Simulation summary

oxidation of the Si–H bond in the SiGe cluster model Si(GeH3)2(OH)–H by H2O2 in aqueous solution, 3 extra explicit H2O, [etchant] = 1 M, multistep oxidation, not the lowest path found by LC-ωPBE-D3(BJ)/SMD//B3LYP-D4 (remark: this method missed its lab check) → overall free-energy barrier ΔG‡ (25 °C, largest climb from the reactants or any earlier minimum) 151.1 kJ/mol